First-principles data

formula & symmetry & functional & net magnetic moment [μB/atom] & observed \\
\hline
C15 YCo2 & - & DFT (r2SCAN) & 0.67 & YCo2 (amorphous): saturation moment per atom = 1.07 μB (per Co atom, extrapolated to 0 K) \\
NbRu3SnSb3 & R3 & r²SCAN+rVV10 & 0.00 & - \\